Calculated properties

| Formula | Symmetry | Method | Bulk over shear modulus | Longitudinal sound speed [km/s] | Transverse sound speed [km/s] | Mean sound speed [km/s] | Debye temperature [K] | Minimum lattice thermal conductivity [W/(m K)] |
|---|---|---|---|---|---|---|---|---|
| monoclinic gadolinium tungsten oxide (Gd₂W₂O₉) | P2₁/c, no. 14 | DFT-r2SCAN | 2.26 | 4.97 | 2.62 | 2.93 | 377 | 1.1 |